At the PBE level, Co1 O3 Sb1 in R3, No. 146 shows a maximum spin magnetic moment on a single atom of 2.314 μ_B.
At the PBEsol level, Ge2 N4 Sn1 in R3m, No. 160 (remark: doubtful) shows a reciprocal of the direction-averaged inverse hole effective mass of 1.135 m0.